First-principles data

aqueous-phase [Al(C6H5O3)(H2O)4]2+, octahedral, singlet, ligand bound by 1 carbonyl O and 1 phenolic O; ligand, in any protonation state: maltolate; B3LYP-D4/C-PCM with 12 explicit outer waters; mean bond length from Al to the ligand's phenolic O: 1.903 Å; mean bond length from Al to the ligand's carbonyl O: 1.932 Å; ⟨r(Al–OH2)⟩: 1.910 Å; number of solute–outer water hydrogen bonds with the solute as donor: 8; number of H-bonds accepted by the solute from the outer waters: 3